Computed values

formula	system	method	remark	minimum non-bonding separation of adsorbate H from surface Ti [Å]	maximum adsorption-induced I–H bond length change [Å]
HI adsorbed on TiN(111), with a full layer of NH in the places of the next N	coverage 1.08 per nm², intact	r2SCAN+rVV10	an idealized termination; at best metastable, as a reacted form is lower in r2SCAN+rVV10	2.73	0.038